[RPBE//r2SCAN+rVV10] S-substituted bixbyite Y2O3(111) (0.5 O per nm² replaced by S, starting from the bare surface), 1.94 nm² cell: vacuum level shift relative to the unmodified surface, referenced to the electrostatic potential deep in the slab = 0.33 eV